Within r2SCAN + SOC, AgNiSe2 (R-3m) is found to have a m_orb(Ni) for M ∥ c of 0.049 Bohr magnetons and an orbital moment μL of Ni for spins parallel to the a axis of 0.054 Bohr magnetons.
Within r2SCAN, CaLaGa3S7 (P21) is found to have a conduction-band density-of-states effective mass of 0.73 m₀, a conduction-band effective DOS at room temperature of 1.6e+19 cm⁻³, an energy separation between the two lowest conduction bands of 0.28 eV, a valence-band hole effective mass of 1.3 m₀, an effective hole mass for density of states calculations of 1.4 m₀ and an effective DOS Nv (T = 300 K) of 4.3e+19 cm⁻³.
Sn-119 Moessbauer spectrometry of Ni12SnTi3 (P4/mmm) was studied in r2SCAN, where its Sn isomer shift δ (vs. CaSnO3 or SnO2) equals 1.39 mm/s, its Sn Mössbauer ΔEQ equals -0.22 mm/s, its Vzz(Sn) equals 2.64 ×10²¹ V/m² and its quadrupole asymmetry parameter for tin equals 0.00.
Within r2SCAN, Ag3O6RuSr2 (C2/m) is found to have a volume of 16.6 A^3/atom.
BiLaSr (I4/mmm) was studied in r2SCAN+rVV10, where its relative change in magnetic moment per unit volumetric strain, (dM/M)/(dV/V) equals 1.25 and its B equals 35.5 GPa.
C10H15N3O8 (P1) was studied in r2SCAN+rVV10, where its energy offset between the first and second valence bands equals 0.04 eV.
Rb3Mo2Cl9 (P63/mmc) was studied in r2SCAN+U+rVV10, where its net magnetization equals 0.00 μ_B/atom.
Within r2SCAN, K3Al4(PO4)2F9 (P21/m) is found to have a per-atom electron population of the occupied K(3p) states of 6.0, a centroid of the occupied K 3p PDOS (E_VBM = 0) of -11.08 eV, a per-atom electron population of the occupied Al(3p) states of 0.6, a centroid of the occupied Al 3p PDOS (E_VBM = 0) of -5.29 eV, a per-atom electron population of the occupied P(3p) states of 1.1 and a centroid of the occupied P 3p PDOS (E_VBM = 0) of -5.00 eV.
B4MoTi3 (Pm) was studied in r2SCAN, where its B0 equals 243 GPa.
AgAuBaMg2 (I4mm) was studied in r2SCAN, where its Ba 5d projected DOS at the Fermi level (states/eV per Ba atom) equals 0.79, its Ag 4d projected DOS at the Fermi level (states/eV per Ag atom) equals 0.031 and its Au 5d projected DOS at the Fermi level (states/eV per Au atom) equals 0.046.
Within r2SCAN, Bi2NaO6Os (R3) is found to have a conduction-band density-of-states effective mass of 5.6 m₀, a conduction-band effective DOS at room temperature of 3.3e+20 cm⁻³, an energy separation to the next conduction band of the same spin of 0.10 eV, a valence-band hole effective mass of 4.2 m₀, an effective hole mass for density of states calculations of 4.7 m₀ and an effective DOS Nv (T = 300 K) of 2.6e+20 cm⁻³.
Al3Hf2Rh (P63/mmc) was studied in r2SCAN, where its relative change in magnetic moment per unit volumetric strain, (dM/M)/(dV/V) equals 1.02 and its B equals 150 GPa.
parawollastonite (CaO3Si) was studied in r2SCAN, where its modulus of rigidity (G) equals 50.8 GPa, its tensile modulus equals 131 GPa, its Poisson's coefficient ν equals 0.29, its ρ equals 2.91 g/cm^3, its B equals 102 GPa and its AU equals 0.64. Experiment gives CaO3Si (P21/c) a density of 2.9 g/cm³ (wollastonite 2M, X-ray density). Experiment gives CaO3Si (perovskite, Pm-3m) a bulk modulus of 246 GPa (from high-pressure compression data, K0' = 4, not quenchable).
Within r2SCAN+rVV10, Sr3BiAs (Pmmn) is found to have an energy offset between the first and second valence bands of 0.06 eV.
CoNi5 (Amm2) was studied in r2SCAN, where its Vzz(Co) equals 1.11 ×10²¹ V/m², its quadrupole asymmetry parameter for cobalt equals 0.75, its Co NQCC (absolute value) equals 11.3 MHz and its highest NQR transition frequency for Co equals 2.28 MHz.
Within r2SCAN+rVV10 shifted to the HSE06 gap, SrCaMgSbAs (Cmc21) is found to have a zero-frequency electronic refractive index of 2.88, an electronic part of the relative permittivity (εel) of 8.30, a 589 nm refractive index of 3.47, a Δn (long-wavelength limit) of 0.024, a Δn(589 nm) of 0.122 and an energy at which direct absorption first reaches 1 per micrometre of 1.77 eV.
LaO6RhSb (P312) was studied in r2SCAN, where its average Bader volume per La atom equals 19.4 Å³, its average Bader volume per Rh atom equals 11.0 Å³, its average Bader volume per Sb atom equals 9.1 Å³ and its average Bader volume per O atom equals 14.1 Å³.
C2GaTi4Zn (P-6m2) was studied in r2SCAN, where its first-neighbor distance r(Ti–C) equals 2.11 Å, its first-neighbor distance r(Ti–Ga) equals 2.82 Å and its first-neighbor distance r(Ti–Zn) equals 2.86 Å.
Within r2SCAN+rVV10, AgAuBaTe2 (Cmme) is found to have an a-axis hole effective mass of 0.24 m₀, an effective hole mass parallel to b of 0.26 m₀ and an effective mass of holes in the c direction of 1.4 m₀.
BaO7Si2Zr (C2) was studied in r2SCAN shifted to the HSE06 gap, where its n (E ∥ c, λ = 589 nm) equals 1.77, its real part of the refractive index for E ∥ b at 589 nm equals 1.80 and its refractive index n at 589 nm for polarisation normal to (100) equals 1.81.
Within r2SCAN, AgKS4Y2 (Cmcm) is found to have a conduction-band density-of-states effective mass of 1.7 m₀, a conduction-band effective DOS at room temperature of 5.6e+19 cm⁻³, an energy separation between the two lowest conduction bands of 0.00 eV, a valence-band hole effective mass of 0.88 m₀, an effective hole mass for density of states calculations of 1.3 m₀ and an effective DOS Nv (T = 300 K) of 3.7e+19 cm⁻³.
Within r2SCAN, TlCaGaO4 (Cmcm) is found to have a calculated band gap of 1.12 eV.
Within r2SCAN + SOC, TlSrLaBr6 (P-31c) is found to have a spin-splitting energy ΔE (VB) of 0.00 meV, a spin-splitting coefficient αVB of 0.00 eV Å, a spin splitting ΔCB of 0.00 meV and a k-linear conduction-band spin-splitting coefficient of 0.00 eV Å.
F6LiScTl2 (Fm-3m) was studied in r2SCAN, where its Bader partial charge averaged over Li sites equals 0.93 e, its Bader partial charge averaged over Tl sites equals 0.88 e, its Bader partial charge averaged over Sc sites equals 2.23 e and its Bader partial charge averaged over F sites equals -0.82 e.
Within r2SCAN, AlMn2Mo (P4/mmm) is found to have a CIELAB lightness of 75, a CIELAB a* of 1, a CIELAB b* of -3 and a C* (CIELAB color) of 3.
F9FrTi3 (C2/m) was studied in r2SCAN+U, where its Bader partial charge averaged over Fr sites equals 0.96 e, its Bader partial charge averaged over Ti sites equals 2.07 e and its Bader partial charge averaged over F sites equals -0.80 e.
ScY7 (Fm-3m) was studied in r2SCAN, where its elastic constant C11 equals 56.0 GPa, its elastic constant C12 equals 29.2 GPa and its elastic constant C44 equals 36.1 GPa.
Within r2SCAN+rVV10, full-Heusler AuBa2Sb is found to have a calculated minimum direct band gap with spin-orbit coupling of 0.95 eV.
Within r2SCAN+U+rVV10, Br6CsErV (P312) is found to have an effective DOS Nv (T = 300 K) of 1.2e+21 cm⁻³, a splitting between the top valence band and the next same-spin band of 0.00 eV and an energy separation between the spin-up and spin-down valence-band maxima of 1.62 eV.
Within r2SCAN, Co2In2La7 (Cmmm) is found to have an In NQCC (absolute value) of 114 MHz and a highest NQR transition frequency for In of 18.8 MHz.
InPd3Sc2 (P-3m1) was studied in r2SCAN, where its N(EF) equals 0.55 per eV per atom.
Within r2SCAN, AsNbRu (Pnma) is found to have an optical absorption per unit volume of a small spherical particle in water between 400 and 700 nm of 10 μm²/μm³ and an optical absorption per unit volume of a small spherical particle in water between 700 and 1350 nm of 3.1 μm²/μm³.